Calculated properties

According to CHGNet 0.3.0 (machine-learned potential), rhombohedral V2O3 (strained +4.5% in shear between [0001] and [1-100]) (remark: doubtful: it relaxed to a cell whose proportions differ from the given one's by over 8%) has an energy relative to the unstrained structure of 1.408 meV per atom and a shearing stress of 1.006 GPa.
According to PBEsol, Ga3AlO6 (space group Cm) (-1% uniaxial strain along [010]) has an energy relative to the unstrained structure of 1.014 meV per atom and a uniaxial stress (+ tensile, − compressive) of -2.945 GPa.
At the PBEsol level, tetragonal GeO2 (strained +2.25% in shear between [110] and [001]) shows an energy relative to the unstrained structure of 2.128 meV per atom and a shearing stress of 3.191 GPa.
At the PET-OMat-S (machine-learned potential) level, Zn2HgMgTe4 (space group No. 115) (ε = -2.25% along [100], all other strain components zero) shows an energy relative to the unstrained structure of 3.349 meV per atom and a uniaxial stress (+ tensile, − compressive) of -1.504 GPa.